Calculated properties

Task: estimate the rev-vdW-DF2 result for an ordered monolayer of the sulfonic acid C6H6O3S (R-SO3H → RSO3* + H*, R = phenyl, H* on a surface anion) on bare Ga₂O₃(010) in its β phase (1.46 molecules per square nanometre, with 1 in the computational cell) (remark: this kind of calculation missed its lab check; such changes were mostly too negative).
Answer: work function change upon coating (vacuum level shift, no band bending) -0.75 eV

Task: estimate the HSE06 on r²SCAN+rVV10 geometries result for polar orthorhombic (Pca21) HfO2 with Y on 6.25% of the cation sites and compensating vacancies on 1.56% of the O sites ((001) film at +2% biaxial strain, one quasi-random Hf30Y2O63 cell, uniform polarization reversal through the tetragonal structure) (remark: the tetragonal structure is no minimum here, so the path may pass by others).
Answer: theoretical band gap (at the transition state) 5.45 eV

Task: estimate the RPBE on r²SCAN geometries result for a Cu substitutional on Si in IrSi [No. 62] (chemical-potential range limited by precipitation of the pure elements or by vacancies forming spontaneously, without other compounds as competing phases) (remark: not checked against measurements).
Answer: Cu impurity formation energy in the Ir-rich limit, referenced to bulk Cu 1.16 eV and Cu impurity formation energy in the Si-rich limit, referenced to bulk Cu 2.49 eV

Q: What does r²SCAN+rVV10 give for the reaction Cl* + H* → HCl(g) (recombinative desorption) at two top atoms that face each other across a trough (Ge-Cl and Ge-H) on otherwise hydrogen-covered germanium (110) surface (surface cell area 1.36 nm²) (remark: not checked against measurements)?
A: The ΔE_rxn (separated products) is 2.39 eV.

Q: What does r²SCAN+rVV10 give for the reaction CH3(g) + H* → CH4(g) (abstraction by a radical) at a surface Ge atom next to Ge on H-covered Si(001)-2×1 (2.36 nm² cell) (remark: not checked against measurements)?
A: The reactant adsorption energy (negative if bound) is -0.12 eV, the ΔE_rxn (separated reactants → separated products) is -1.46 eV, the reaction energy ΔE_r before product desorption, referenced to the separated reactants is -1.57 eV and the energy of desorption of the volatile reaction product is 0.11 eV.

Q: What does HISS give for a defect pair of a Ga substitutional on In and a vacancy on the In sublattice in bixbyite In₂O₃ [No. 206] (at In sites with 6 O neighbors (average 2.19 Å) and 6 O neighbors (average 2.19 Å), spin moment 3 μB in the +2 charge state and 2 μB in the +1 charge state) (remark: the same atoms are lower as another defect; this method missed its lab check)?
A: The double donor level (2+/1+) above E_v is 1.11 eV and the double donor level (2+/1+) below E_c is 2.44 eV.

Q: What does BEEF-vdW on rev-vdW-DF2 geometries give for an ordered monolayer of the phosphonic acid C4H11O3P (R-PO(OH)2 → RPO3H* + ½ H2, R = butyl) on bare (110) surface of NiAl (4.33 molecules per square nanometre, with 1 in the computational cell) (remark: this kind of calculation missed its lab check; such changes were mostly too negative)?
A: The work function shift relative to the uncoated surface is -1.86 eV.

Task: estimate the rev-vdW-DF2 with HSE06 band edges result for a Nb substitutional on La in cubic La₂O₃ [No. 206] (substitutional on Wyckoff site 24d with 6 oxygen atoms around it at a mean 2.45 Å, each species in equilibrium with its pure element) (remark: not checked against measurements).
Answer: formation energy with the Fermi level at midgap 1.41 eV and favoured charge state with the Fermi energy at the middle of the band gap 2 e

Task: estimate the transition-state theory on rev-vdW-DF2//r²SCAN+rVV10 result for the reaction F* + SiMe3* → SiMe3F (ligand's removal by a reducing agent's fragment; following SiMe3F → SiMe3* + F*; the grafted Si is bonded to one Ir of the surface) on bare Ir(111) (1.02 nm² cell) (remark: not checked against measurements).
Answer: log10 k (k in s⁻¹) at 100 °C 5.4, log10 k (k in s⁻¹) at 200 °C 7.0, log10 k (k in s⁻¹) at 300 °C 8.0 and log10 k (k in s⁻¹) at 400 °C 8.8

Q: What does RPBE on r²SCAN geometries give for substitutional potassium on an titanium site in a-Ti₃₅Al₁₅N₅₀ (site-averaged) (remark: not checked against measurements; a learned potential made the glass)?
A: The substitution energy with bulk K and bulk Ti as reference states is 3.52 eV.

Q: What does RPBE give for B diffusion along the coincidence-site-lattice interface between Rh(111) and β-Si₃N₄(0001) (coincidence-site match of 25:3 surface cells, θ = 30°, Si₃N₄ strain 2%, 2%) (remark: the same calculation in r2SCAN missed its lab check; an idealized interface)?
A: The E(substitutional B) − E(most stable B state there) is 0.38 eV and the ΔE(B_i) relative to the most stable B state there is 0.00 eV.

Q: What does DD-RSH-CAM give for a Na substitutional on Al in Al₅Y₃O₁₂ garnet (substitutional site 16a, coordination number 6 with O ligands, mean bond length at the site 1.92 Å) (remark: a lower state may be missing; a further charge may be stable)?
A: The minimum stable charge state is -2 e.